DFT results

| Formula | Space group | Method | Result |
|---|---|---|---|
| Pd₉ZrHf₂ | P4/mmm | r2SCAN meta-GGA | average Hf Bader charge 1.85 e; average Zr Bader charge 1.81 e; average Pd Bader charge -0.61 e |
| CeP₅ | P2₁/m | r2SCAN meta-GGA | average Ce Bader charge 1.74 e; average P Bader charge -0.35 e |